Calculated properties

Task: estimate the r2SCAN+rVV10 result for rhombohedral BiInTe₂ (R-3m, #166).
Answer: K0 37 GPa

Task: estimate the HSE06 hybrid DFT result for tetragonal Mn₂ZnAs₂ (P4₂/nmc, #137).
Answer: calculated direct band gap 1.55 eV